DFT results

amorphous Ti22Te78 oxide by r2SCAN+rVV10 (remark: a learned potential made the glass) → density 5.29 g/cm³
amorphous Sb52Te48 by r2SCAN+rVV10 (remark: a learned potential made the glass) → density 5.992 g/cm³, Young's modulus 23.628 GPa, mean coordination 2.787, mean bond length 2.909 Å, formation energy 0.030 eV/atom
non-crystalline (In₂O₃)₀.₄₂₉(SnO₂)₀.₅₇₁ by r2SCAN+rVV10 (remark: a learned potential made the glass) → density 6.801 g/cm³, Young's modulus 121.216 GPa, mean coordination of the cations 5.800, mean bond length 2.127 Å, formation energy -1.781 eV/atom
non-crystalline (SnO₂)₀.₅₂(ZnO)₀.₂₈(GeO₂)₀.₂ by r2SCAN+rVV10 (remark: a learned potential made the glass) → density 5.956 g/cm³, Young's modulus 108.566 GPa, mean coordination of the cations 5.228, mean bond length 2.006 Å, formation energy -1.707 eV/atom
amorphous Co77B12Fe11 by DFT (r2SCAN) (remark: a learned potential made the glass) → density 8.45 g/cm³
non-crystalline (GeO₂)₀.₅(PbO)₀.₅ by r2SCAN+rVV10 (remark: a learned potential made the glass) → density 6.56 g/cm³
non-crystalline (SiO₂)₀.₆₇₅(Al₂O₃)₀.₁₈₅(P₂O₅)₀.₁₃₉ by r2SCAN+rVV10 (remark: a learned potential made the glass) → density 2.336 g/cm³, Young's modulus 61.636 GPa, mean coordination of the cations 4.015, mean bond length 1.639 Å, formation energy -2.871 eV/atom
non-crystalline (Al₂O₃)₀.₄₉₆(SiO₂)₀.₃₇₄(Y₂O₃)₀.₁₃ by r2SCAN+rVV10 (remark: a learned potential made the glass) → density 3.26 g/cm³